DFT results

| Formula | Symmetry | Functional | Volume [Å³/atom] |
|---|---|---|---|
| FeRuGa | Pm | DFT (r2SCAN) | 13 |
| NiNb2S4Se2 | C2/m | rVV10 | 20 |